Computed values

Al$_3$Zr in Pm-3m, Zr$_{Al}$ defect
functional: r2SCAN + dilute-defect thermodynamics
remark: not checked against measurements
effective formation energy at low temperature (stoichiometric crystal): 1.02 eV

amorphous HfO$_2$ surface with an OH density of 6.7 nm⁻², (cyclopentadienyl)trimethoxohafnium adsorbed, 10 Pa gas pressure, 1.19 nm² cell
functional: transition-state theory on r2SCAN+rVV10
remark: not checked against measurements; one patch of a glass that a learned potential made
log10 of the equilibrium fractional coverage by the intact molecule, ignoring reactions (250 °C): 0.0

the reaction Co(EtCp)2(g) + 2 SiH3CH3(g) → CoSi2(s) + 2 cyclo[C(CHCH3)CHCHCHCH](g) + C2H4(g) + 5 H2(g)
functional: r2SCAN+rVV10//rev-vdW-DF2
remark: this method missed its lab check, putting depositions too far uphill
electronic reaction energy: 2.85 eV
reaction free energy with each gas at 1 bar (200 °C): -0.68 eV
reaction free energy with each gas at 1 bar (300 °C): -1.29 eV
reaction free energy with each gas at 1 bar (400 °C): -1.92 eV

B + Cl system (two neutral atoms in free space), lowest electronic state found, classical scattering, repulsive part of the potential, vs. center-of-mass energy
functional: scalar-relativistic MP2
remark: not checked against measurements
momentum-transfer cross section (at 100 eV): 1.96 Å²
momentum-transfer cross section (at 300 eV): 0.960 Å²
momentum-transfer cross section (at 1000 eV): 0.379 Å²
momentum-transfer cross section (at 3000 eV): 0.137 Å²

Mo in Im-3m, free-standing (110) slab, 2.9 nm thick,, conduction along [1-1-1] at 300 K, 13 atomic planes thick
functional: PBEsol + non-self-consistent spin-orbit coupling on rescaled r2SCAN geometries
remark: not checked against measurements
ballistic conductance per width (Fermi level shifted by -0.2 eV): 45.4 G₀/nm
ballistic conductance per width (Fermi level shifted by -0.1 eV): 47.0 G₀/nm
ballistic conductance per width (Fermi level shifted by +0.1 eV): 51.6 G₀/nm
ballistic conductance per width (Fermi level shifted by +0.2 eV): 55.5 G₀/nm

CsCl-type ScAl(110) with a thin melt-quenched TiN cap, surface cell of 128 Å², layer of 44 atoms/nm², ensemble average over 2 samples
functional: PBEsol + Boltzmann transport
remark: the same calculation in r2SCAN missed its lab check on pure metals; a learned potential made the layer; the bare face reconstructs in this cell; so thin a layer can crystallize, which makes the result depend on the cell
diffuseness 1 - p of electron scattering (share of drift momentum lost, 0 if specular): 0.515
added resistivity times thickness per surface of a thick film (averaged over current directions): 19.54 μΩ cm nm
added resistivity times thickness per surface of a thick film (current along [001]): 19.05 μΩ cm nm
added resistivity times thickness per surface of a thick film (current along [1-10]): 20.01 μΩ cm nm

decomposition of surface-bound RuOF to surface-bound RuF and O on Ru(0001) with 5.9 coadsorbed N atoms per nm², supercell area of 1.02 nm²
functional: optB88-vdW//rev-vdW-DF2
remark: this method puts whole depositions too far uphill
reaction energy (each species adsorbed separately): -0.44 eV

O vacancy with added H near the interface of SiO2 on the polar faces of 4H-SiC, 0.9 Å into the amorphous SiO$_2$ from interface 1, the Si face (0001) of 4H-SiC against SiO$_2$
functional: TASK
remark: one site in one model; one charge is only metastable; the passivant doesn't stay bonded at the defect; the same calculation in HSE06 missed its lab check
transition level above valence band of 4H-SiC (+3/+1): -1.16 eV
transition level above valence band of 4H-SiC (+2/+1): -2.82 eV

unpassivated Si(100) p(2×2) surface with buckled dimers, reaction MoCl5 → MoCl4* + Cl* (dissociative adsorption), 1.18 nm² supercell
functional: r2SCAN+rVV10
remark: not checked against measurements; its electronic state is in doubt; other bonds change too
reaction energy (from the separated reactants to the product): -4.71 eV

the reaction SiBrI* → SiI* + Br* on Si-terminated C54-TiSi2(111)
functional: harmonic transition-state theory on rev-vdW-DF2
remark: this method missed its lab check on barriers; the saddle has no imaginary mode on a rigid slab
log10 of the forward rate constant in s⁻¹ (200 °C): 8.1
log10 of the forward rate constant in s⁻¹ (300 °C): 8.8
log10 of the forward rate constant in s⁻¹ (400 °C): 9.4
log10 of the backward rate constant in s⁻¹ (300 °C, per site at unit coverages): 8.6

amorphous InGaZnO$_4$ with an amorphous Al$_2$O$_3$ overlayer, Al atom (bonded to 6 O at 1.85 to 2.04 Å; 2.5 Å into the amorphous Al2O3 from the interface) in a stack
functional: PBEsol ΔSCF on HSE06 geometries
remark: atoms' shifts narrowly missed their lab check; one small model of the interface; the frozen core made Al's shifts 12% off in test molecules
core-level Al 2p binding-energy shift (relative to the mean line inside the amorphous Al2O3): -0.18 eV
initial-state part of the Al 2p shift (relative to the mean line inside the amorphous Al2O3): -0.04 eV
final-state (screening) part of the Al 2p shift (relative to the mean line inside the amorphous Al2O3): -0.14 eV

low-density amorphous InGaZnO$_4$ (4.75 g/cm³), O atom (bonded to 1 In and 2 Zn at 1.86 to 2.00 Å), melt-quench model no. 6, without defects
functional: r²SCAN
remark: such values missed their lab check; a learned potential made the glass
quadrupole coupling C_Q of ¹⁷O: 4.71 MHz
field-gradient asymmetry η: 0.77

t-ZrO$_2$:Er (P42/nmc) with 18.8% Er on the cation sublattice and 4.69% charge-compensating V_O on the O sublattice, zero stress, one Zr$_{26}$Er$_6$O$_{61}$ special quasirandom structure (SQS)
functional: r2SCAN+rVV10
remark: not checked against measurements; nearer to cubic than to tetragonal
Hill bulk modulus: 188 GPa
Hill shear modulus: 70 GPa

gas-phase reaction BiMe2(hmds) → BiMe2 + hmds, hmds: bis(trimethylsilyl)amido
functional: PBE0-D3(BJ)
Bi-N distance to the leaving ligand in the reactant: 2.175 Å
total Wiberg-Mayer bond order to the leaving ligand: 0.79
relaxed force constant of the bond that breaks: 203 N/m
Bader charge on the leaving ligand in the reactant: -0.53 e
electronic dissociation energy to unrelaxed fragments: 280 kJ/mol

the reaction Al(CH3CH(CH2)CH3)2Cl* → Al(CH3CH(CH2)CH3)Cl* + CH3CH(CH2)CH3* on Al/Rh-terminated RhAl(110)
functional: rev-vdW-DF2
Al-C distance in the transition state (breaking bond): 2.92 Å
magnitude of the transition state's imaginary frequency (rigid slab): 98 cm-1
net Bader charge on the adsorbate in the transition state: 0.13 e
zero-point correction to the forward barrier: 0.06 eV

rutile SnO$_2$ in P4$_2$/mnm, Ga$_{Sn}$ defect, charge +1, spin 1, about C2v symmetry, nucleus: Sn with 6 O at 2.01 to 2.19 Å, 2.19 Å from the atom with the most spin, mean of 2 alike
functional: r2SCAN on HSE06 geometries
net spin on the atom (in its Voronoi cell): -0.007 electrons

the gas-phase dissociation GaCl(OH2)⁻ (in loosely held pieces) → Ga(OH2)⁻ (as loosely held pieces) + Cl
functional: ωB97M-V//ωB97X-D3(BJ)
remark: not checked against measurements
dissociation energy at 0 K: 4.79 eV

gas-phase reaction Al(CH3)3 + SiH(NH2)3 → AlH(CH3)2 + Si(CH3)(NH2)3, second reactant: a molecular model of a hydride on nitride; surface modeled: silicon nitride
functional: PW6B95-D3(BJ)//ωB97X-D3(BJ)
remark: not checked against measurements; the pair has a much lower bound form, so the molecule may stay on the site instead
reaction enthalpy at 298 K: -2.8 kJ/mol

c-In$_2$O$_3$, N$_{O}$ defect
functional: r2SCAN with HSE06 band edges
remark: such peaks were too low in GaN; this method missed its lab check on levels
emission peak if radiative (hole capture at charge -1): 1.28 eV

monoclinic P21/c Hf$_{0.5}$Zr$_{0.5}$O$_2$ with 3.12% cation-site Be doping and 1.56% of O sites vacant for charge compensation, Zr$_{16}$Hf$_{15}$BeO$_{63}$ SQS supercell, one configuration, matched to the polar phase's (111) plane at +2% biaxial strain, own lowest-energy orientation
functional: r2SCAN+rVV10
mean Bader charge of Be: 1.76 e
mean Bader charge of Hf: 2.72 e
mean Bader charge of Zr: 2.68 e
mean Bader charge of O: -1.35 e

amorphous indium zinc oxide with an atomic In:Zn ratio of 1:5, Zn atom (bonded to 3 O and 1 H; to 4 O without the defect; 1.73 Å from the defect) at an O vacancy holding one H (charge -1; as H on metal; the missing O was bonded to 1 In and 3 Zn; nearest metals Zn at 1.8 Å, Zn at 2.2 Å, In at 2.3 Å, Zn at 2.5 Å and Zn at 3.1 Å)
functional: r²SCAN
remark: not checked against measurements; a learned potential made the glass; it may ionize in a larger cell; metals trap two of the electrons, and in HSE06 such forms are almost never as stable as charge +1; without the cell's charged background, about 0.2 eV higher per unit of positive charge; with the core hole its sign may differ
initial-state Zn 1s binding-energy shift (relative to its element's mean in the defect-free film): 0.55 eV
initial-state Zn 1s binding-energy shift (relative to the same atom without the defect): 0.81 eV

Rh_3 adsorbed on Cl-covered α-cristobalite SiO$_2$(101) (4.9 Cl/nm²), adsorbed without reacting with the surface
functional: r2SCAN+rVV10
remark: this method missed its lab check; rests on an intact structure that is metastable against reacting with the surface; the flat form may be barely stable, or a saddle; the heaped form may be barely stable, or a saddle
energy of the heaped or upright form less the flat-lying form: -0.02 eV

amorphous gallium zinc oxide with an atomic Ga:Zn ratio of 1:1, O atom (bonded to 1 Ga and 2 Zn at 1.80 to 1.93 Å) (the lower in coupling of 2 such), melt-quench model no. 1, without defects
functional: r2SCAN with semicore states
remark: such values missed their lab check; a learned potential made the glass
quadrupole coupling C_Q of ¹⁷O: 4.68 MHz

wurtzite-structure GaN with 4.17% of its cation sites occupied by Sc, zero stress, one Ga$_{46}$Sc$_2$N$_{48}$ special quasirandom structure (SQS), single-domain
functional: LDA
remark: not checked against measurements
piezoelectric constant e33: 0.89 C/m²
piezoelectric constant e31: -0.48 C/m²
piezoelectric constant e15: -0.32 C/m²
piezoelectric constant e31,f of a clamped film: -0.72 C/m²